DFT results

Calculations on Al2 As1 Ga1 In3 N5 in No. 8 (-1% [010] uniaxial strain) with PBEsol yield a mean atomic volume of 14.6 Å3/atom.

Calculations on CuCdHgGaS4 in I-4 with WC (remark: doubtful: it includes the strain energy of another functional's geometry) yield a ΔH_f of -0.49 eV per atom.

Calculations on RuCoNi2 in Imm2 (+0.75% uniaxial strain along [001]) with PBEsol yield a magnetic moment of 0.79 μB/atom.

Calculations on Ir6 Ni1 Ru1 in No. 65 with OFR2 (remark: doubtful: the average over energy may be far from the value at the Fermi level itself, and can even change the other way) yield a density of states within about 0.2 eV of the Fermi energy of 1.132 states/eV per atom.

With MACE-MPA-0 (machine-learned potential), we obtain for Al1 Hf1 Ni1 Pd1 in No. 216 a mean atomic volume of 15.4 Å3/atom.

With HISS, we obtain for Al2 Sn4 Sr3 in No. 12 a theoretical band gap of 0.00 eV.

Calculations on Mg1 O4 Sr1 in No. 5 with AM05 yield an electron effective mass m* of 1.45 m0.

With HSE06, we obtain for Mn6S4SeTe in Cm (+1.5% uniaxial strain along [001]) (remark: not the ground state) an a-axis length of 21.50 angstrom, a b of 4.107 angstrom, a unit-cell edge length c of 7.260 angstrom, a density ρ of 3.667 g/cm³, a ⟨d_NN⟩ of 2.494 angstrom and a shortest center-to-vertex distance in the Se coordination polyhedron of 2.583 angstrom.

Calculations on B2 Nb4 Se1 Ti1 in No. 187 with optB86b-vdW yield a theoretical band gap of 0.00 eV.

Calculations on Cs1 H1 P1 in No. 1 with HSE06 yield a theoretical band gap of 2.74 eV.

With r2SCAN, we obtain for Cd2 Mg3 Te6 Zn1 in No. 115 an electron effective mass m* of 0.16 m0.

With PET-OMAD-S (machine-learned potential), we obtain for As2 Nb1 Sn2 Ti1 in No. 99 a min. optical phonon freq. at Γ (imag. as negative) of 33.99 cm^-1.

With HSE06, we obtain for Cd5 Ni1 O6 in No. 157 (remark: doubtful: it includes the strain energy of another functional's geometry) a ΔH_f of -0.97 eV per atom.

With r²SCAN+rVV10, we obtain for Cu3 Ru2 in No. 166 a ΔH_f of 0.14 eV per atom.

With PBEsol, we obtain for Bi2 Cs3 Rb3 in No. 156 a mean atomic volume of 52.6 Å3/atom.

Calculations on CoAg2Sn4 in C2/m (on the lattice of PdAg2Sn4) with r²SCAN+rVV10 yield a density of states within about 0.2 eV of the Fermi energy of 0.334 states/eV per atom.

Calculations on Cd1 Mg2 S4 Zn1 in No. 156 (+2.4% equibiaxial strain in (0001), other strain components zero) with DSH yield a theoretical band gap of 3.63 eV.

With PET-OMat-S (machine-learned potential), we obtain for Cr1 Ir7 in No. 225 a mean atomic volume of 14.2 Å3/atom.

Calculations on Ga1 Mg2 O4 in No. 139 with r2SCAN yield a mean atomic volume of 10.7 Å3/atom.

Calculations on C1 Pb2 Sc4 in No. 139 with HSE06 (remark: without LO-TO splitting) yield a maximum zone-center phonon frequency (no LO-TO splitting) of 536 cm^-1.

With r2SCAN, we obtain for SrCaCo8Sn4 in I422 a density ρ of 7.243 g/cm³, a ⟨d_NN⟩ of 2.577 angstrom, an a-axis length of 8.078 angstrom, a unit-cell edge length c of 7.546 angstrom and an average nearest-neighbor distance at the 11-coordinate Co site of 2.771 angstrom.

Calculations on Ag2 Ca1 S4 Sn1 in No. 121 with GW (G₀W₀@r²SCAN) yield a theoretical E_g^dir of 2.199 eV.

With MS2, we obtain for Co1 Cu1 Ir1 Ti1 in No. 47 a magnetic moment of 0.24 μB/atom.

With PBEsol, we obtain for C4H14Cl2CoN2O6 in No. 14 a highest spin moment of any atom of 2.531 Bohr magnetons.